Q: What does transition-state theory on HSE06-D3(BJ)//r²SCAN+rVV10 give for the reaction N-H* + MoO2Cl2 → N-MoO2Cl* + HCl at a full inhibitor layer of butylamine (bound by BuNH2 → C4H11N*; 1.7 per nm²) on amorphous Si₃N₄ surface with 4.3 NH₂ nm⁻² and 4.3 NH nm⁻² (1.16 nm² supercell, gas pressure 10 Pa) (remark: not checked against measurements; an unconfirmed saddle; its edge-sharing tetrahedra may be unusually reactive; one patch of a glass that a learned potential made; the slab has a lower form; with estimated vibrations)?
A: The common logarithm of the forward reaction rate coefficient (per second, from the adsorbed state) at 400 °C is 9.1.

Q: What does r²SCAN+rVV10 give for tetrakis(dimethylamido)hafnium adsorbed on a full inhibitor layer of 1,3-diisopropylimidazol-2-ylidene (bound by IiPr + H* → C9H17N2*; 0.7 per nm²) on amorphous SiO2 with 4.1 OH per nm² (1.45 nm² cell) (remark: not checked against measurements; includes a rearrangement of the surface; one patch of a glass that a learned potential made; the slab has a lower form)?
A: The energy of molecular adsorption, with negative values meaning bound is -1.51 eV.

Q: What does DD-PBE0 give for interstitial O in amorphous InGaZnO4 (cooled at 270 K/ps) (at a site where it rests at charge 0 as a peroxide ion, with O bonded to In at 2.16 Å, In at 2.19 Å, Zn at 2.37 Å, and O bonded to Zn at 1.96 Å, Zn at 2.06 Å) (remark: a learned potential made the glass; not checked against measurements, and a related check on crystals missed; one site in one model)?
A: The (0/2-) charge transition level below the CBM is 1.30 eV and the (0/2-) charge transition level above the VBM is 2.20 eV.

Q: What does r²SCAN give for an Ag_Si center in diamond cubic silicon in Fd3̄m (remark: this charge state isn't settled)?
A: The minimum Ag–Si interatomic distance in charge state -1 is 2.38 Å and the displacement of Ag from the lattice site in charge state -1 is 0.08 Å.

Q: What does scalar-relativistic ωB97M-V give for the chlorine–zinc neutral-atom pair in isolation (lowest potential curve found, separated-atom asymptote set to zero) (remark: not checked against measurements)?
A: The V(r = 1.1 Å) is 45.73 eV, the V(r = 1.2 Å) is 29.16 eV, the V(r = 1.3 Å) is 17.99 eV, the V(r = 1.4 Å) is 10.50 eV, the V(r = 1.5 Å) is 5.546 eV and the V(r = 1.6 Å) is 2.329 eV.

Q: What does a collision-limit estimate on r²SCAN-D4//PBE0-D3(BJ) give for the gas-phase reaction BF3(NMe3) → BF3 + NMe3 (remark: not checked against measurements)?
A: The common logarithm of an upper bound on the high-pressure-limit rate constant in s⁻¹ at 200 °C is 5.6, the common logarithm of an upper bound on the high-pressure-limit rate constant in s⁻¹ at 300 °C is 7.9 and the common logarithm of an upper bound on the high-pressure-limit rate constant in s⁻¹ at 400 °C is 9.5.

Task: estimate the r²SCAN result for the Ge_Al–C_N center in 2H-aluminum nitride (charge 0, atom: C with 1 Ge at 1.85 Å and 3 Al at 1.92 to 1.94 Å, part of the defect).
Answer: net Bader charge on C in the ground state -2.50 e

Task: estimate the ωB97X-D3(BJ) result for the gas-phase protolysis MoCl4 + (CH3)2NNH2 → Mo(CH3N(CH3)NH)Cl3 + HCl.
Answer: 298 K reaction entropy at 1 bar -21.8 J/(mol K) and ZPE contribution to the enthalpy of reaction -11.4 kJ mol⁻¹

Task: estimate the r²SCAN+rVV10 result for the reaction SiH3* → SiH* + H2(g) (elimination from an adsorbed fragment; the group's H leaves with one of its own H atoms) at two bonded surface atoms (Ge-SiH3 and Ge-H) on otherwise H-covered Ge(110) (1.36 nm² cell) (remark: the saddle covers only part of the step).
Answer: d(H–H) at the TS (bond formed) 1.12 Å, transition-state interatomic distance of the Si–H bond broken in the reaction, smaller of two values 1.55 Å, R(Si-H) in the transition-state geometry, longer of the two bonds broken 1.63 Å and lower limit of the transition-state imaginary frequency 940 cm^-1

Q: What does ωB97M-V//ωB97X-D3(BJ) give for the gas-phase ion-pair formation e⁻ + SbCl2(NCO) → SbCl(NCO)⁺ + Cl⁻ + e⁻ (remark: not checked against measurements)?
A: The thermochemical onset at 0 K is 7.94 eV.

Task: estimate the CCSD(T)//PBE0-D3(BJ) result for the gas-phase reaction HfI4 + H2O → HfI3(OH) + HI (remark: not checked against measurements; the barrier from the reactants' complex may be much higher).
Answer: enthalpy of activation at 298 K (one step, relative to separated reactants) 23.1 kJ mol⁻¹

Task: estimate the harmonic transition-state theory on optB88-vdW//rev-vdW-DF2 result for the surface reaction CHCHCHCCCO_ads → CHCHCHCC_ads + CO_ads over Ru(101̄1) (remark: the same calculation in rev-vdW-DF2 missed its lab check on barriers).
Answer: 200 °C forward rate constant, log10(k/s⁻¹) 10.2, 300 °C forward rate constant, log10(k/s⁻¹) 10.8, 400 °C forward rate constant, log10(k/s⁻¹) 11.1 and lg(k_rev/s⁻¹) at 300 °C, site-normalised, unit coverages 1.8

Task: estimate the r²SCAN+rVV10//rev-vdW-DF2 result for the reaction Al(CH2CHCH2)Cl* → AlCl* + CH2CHCH2* on Al/Ir-terminated IrAl(110) (remark: this method puts whole depositions too far uphill).
Answer: reaction energy E_rxn, non-interacting separate adsorbates -0.48 eV

Task: estimate the RPBE ΔSCF on r²SCAN+rVV10 geometries result for a Si atom (in ClSi; bonded to Cl, and to 4 Mo of the surface) of reacted SiCl4 (split into ClSi (on Mo) and 3 × Cl (on Mo)) on bare Mo(110) (coverage 0.89 per nm²) (remark: not checked against measurements; other products may be lower).
Answer: Si 2p3/2 BE shift from Si with 4 bonded Cl neighbors in SiCl₄ vapor (WF of the adsorbate-free surface added) -6.28 eV

Task: estimate the optB88-vdW//r²SCAN+rVV10 result for a full inhibitor layer of butylphosphonic acid (bound by BuPO3H2 → PC4H10O3* + ½ H2) on clean (100) surface of TiN (supercell area 1.78 nm², surface density 5.6 molecules per nm²) (remark: r2SCAN+rVV10 missed its lab check on layers' densities and losses; its electronic state is in doubt).
Answer: total reaction energy of the layer divided by its number of molecules -3.48 eV and adsorption reaction energy of the weakest-bound molecule in the layer (negative = exothermic) -3.52 eV

Q: What does binary-encounter-Bethe (BEB) theory on Hartree-Fock orbitals with an ωB97M-V threshold give for gaseous CFBr2 (name: dibromofluoromethyl radical) (remark: not checked against measurements)?
A: The Maxwellian electron-impact ionization rate coefficient at Te = 2 eV is 2.6e-16 m³/s, the Maxwellian electron-impact ionization rate coefficient at Te = 3 eV is 2.1e-15 m³/s, the Maxwellian electron-impact ionization rate coefficient at Te = 5 eV is 1.4e-14 m³/s and the Maxwellian electron-impact ionization rate coefficient at Te = 10 eV is 6.9e-14 m³/s.